Calculated properties

formula & space group & case & theory & result & measured \\
\hline
Y3BeGe2 & Pnma & (001) surface & r²SCAN+rVV10 & E$_{surf}$ 1.4 J m-2 & - \\
Ba$_{10}$Sb$_{4}$O$_{3}$ & No. 139 & - & r²SCAN & bulk modulus 40 GPa & - \\
NaMnCl$_{4}$ & No. 15 & - & HSE & calculated minimum vertical gap between the valence and conduction bands 2.71 eV & - \\
BaLa$_{2}$O$_{4}$ & No. 62 & - & r²SCAN & largest principal value of the lattice thermal conductivity tensor at 300 K calculated with the r²SCAN functional 2.73 W/m·K & - \\
BaZnOS & No. 63 & - & a fit to the RPA's screening (on r²SCAN's bands) & screening wavenumber 1.32 Å⁻¹ & - \\
Pt$_{2}$InSe$_{3}$ & No. 164 & - & r²SCAN+rVV10 & average volume per atom 21 Å3/atom & - \\
Cu8Ga & I4/mmm & - & r²SCAN & twice the first moment of the Eliashberg function α²F(ω) in r2SCAN 68 meV²; electron-phonon-coupling-weighted log-average phonon energy 16.2 meV & - \\
ZrNiAl-type YPdAl & - & - & r²SCAN & density ρ 6.20 g cm⁻³; energy relative to competing phases 15 meV per atom; cohesive energy 4.84 eV/atom; DOS at the Fermi level 0.67 per eV per atom & - \\
Cu$_{2}$BeSiTe$_{4}$ & No. 121 & - & r²SCAN & G 31 GPa; tensile modulus 80 GPa & - \\
Ti$_{5}$N$_{4}$ & No. 87 & double counting: following, bands: r2scan, kelvin: 600, wavelength: 633 & r²SCAN+DMFT at 600 K with no U on the anions, paramagnetic, from the conductivity under 0.5 eV & ħω_p (DMFT, σ(ω) integrated from 0 to 0.5 eV) 4.46 eV & - \\
Ti3CSe & Cmcm & - & r²SCAN & ΔE$_{f}$ -1.0 eV/atom & - \\
monoclinic HfO$_{2}$ & - & temperature: 300, grain: 20, mass of: Hf, mass: 91.2 & Boltzmann equation in the hybrid HSE06, with Hf's mass set to 91.2 & HSE06 mean phonon thermal conductivity κ$_{ph}$ from the Boltzmann transport equation for 20 nm grains at 300 K with the mass of one atomic species altered 5.58 W/m·K & - \\
ordered Sn$_{0.75}$Si$_{0.25}$O$_{2}$ & No. 71 & - & r²SCAN & high-frequency dielectric constant ε$_{∞}$ (r2SCAN) 3.95 & - \\
Ga$_{4}$SnSe$_{7}$ & No. 7 & - & r²SCAN+rVV10 & κ$_{L}$ along the highest-κ direction at 300 K (r2SCAN, BTE) 0.88 W/m·K & - \\
ScTiB$_{4}$ & No. 191 & - & Meep, on r²SCAN & polarization extinction ratio (PER) of the wire grid at 365 nm 27.9 dB; wire grid polarizer transmission (365 nm) 65 % & - \\
KPt2S3 & R-3m & - & HSE & calculated energy gap 2.1 eV & - \\
Sr$_{2}$Au$_{3}$As & No. 69 & - & GGA-PBEsol & ΔE$_{f}$ -0.8 eV/atom & - \\
sarcopside-type Ni$_{3}$(PO$_{4}$)$_{2}$ (102) & - & - & r²SCAN+U & E$_{surf}$ 0.7 J m-2 & - \\
ZnAlBS$_{4}$ (103) & No. 82 & - & r²SCAN & E$_{surf}$ 0.6 J m-2 & - \\
La$_{2}$Hf$_{2}$O$_{7}$ pyrochlore & - & - & r²SCAN & ε(0) 27 & La2Hf2O7 (pyrochlore, Fd-3m): static permittivity = 22 (298 K, approximate, 25 nm epitaxial film on Si(001), high frequency, C-V accumulation capacitance) \\
ordered Mg$_{0.5}$Zn$_{0.5}$S & No. 115 & temperature: 300 & Boltzmann equation in PBEsol & isotropic average of κ$_{ph}$ at T = 300 K from the Peierls-Boltzmann equation at the PBEsol level 16.76 W/m·K; PBEsol Boltzmann-transport lattice thermal conductivity κ$_{l}$ along the lowest-κ direction at 300 K 14.95 W/m·K; ratio of highest to lowest directional lattice thermal conductivity at 300 K from the Boltzmann transport equation with PBEsol 1.18; mean relative phonon linewidth at 300 K (BTE, PBEsol) 1.19 %; κ$_{C}$/(κ$_{P}$ + κ$_{C}$) at T = 300 K (PBEsol phonon BTE) 0.72 % & - \\
Y$_{2}$AgAl$_{3}$ & No. 166 & spin-orbit: if heavy & anisotropic Eliashberg theory in r²SCAN & anisotropic Eliashberg Tc with the r2SCAN functional (incl. SOC correction, if any) 0.1 K & - \\
Y$_{6}$C$_{3}$Se$_{2}$ & No. 12 & - & rev-vdW-DF2 & average volume per atom 21 Å3/atom & - \\
ordered In$_{0.2}$Ga$_{0.8}$As & No. 44 & - & r²SCAN+rVV10 & magnetic moment per atom 0.0 μ_B/atom & - \\